First-principles data

rutile GeO2 [P42/mnm], N on O's site next to a vacancy of O, charge +2, spin 1/2, about C2v symmetry, nucleus: Ge with 5 O at 1.85 to 1.87 Å and 1 N at 2.11 Å, 2.11 Å from the atom with the most spin / r²SCAN on HSE06 geometries / ⁷³Ge quadrupolar coupling constant 18.8 MHz / net spin within the atom's Voronoi cell -0.007 electrons